Calculated properties

With r2SCAN+rVV10, we obtain for Ag2ThCl6 (Pnnm) a ΔEf of -1.69 eV atom⁻¹.
Calculations on tetragonal GaNi₆Ge (P4/mmm) with r2SCAN yield a ΔEf of -0.26 eV atom⁻¹.
With r2SCAN, we obtain for orthorhombic Sn₂NiSr (Pnma) a ΔEf of -0.49 eV atom⁻¹.
With r2SCAN+U, we obtain for monoclinic MnZnNa₂O₄ (P2/m) a ΔEf of -1.85 eV atom⁻¹.
With r2SCAN+rVV10, we obtain for monoclinic Ag₃BrCl₄ (Cc) a ΔEf of -0.55 eV atom⁻¹.
With r2SCAN, we obtain for tetragonal Ir₆MnCr (P4/mmm) a ΔEf of -0.25 eV atom⁻¹.
With r2SCAN, we obtain for Ba2Cu2TeSF2 (P4mm) a ΔEf of -2.19 eV atom⁻¹.
Calculations on tetragonal AlCu₃Ba₂Ge₄ (P4̄m2) with r2SCAN yield a ΔEf of -0.37 eV atom⁻¹.